Crystal; Space group; Method; Remark; ΔE_mix vs. F-43m HgS and F-43m ZnS [meV atom⁻¹]
ZnHgS2; P-4m2, No. 115; HSE06; doubtful: it includes the strain energy of another functional's geometry; 16.78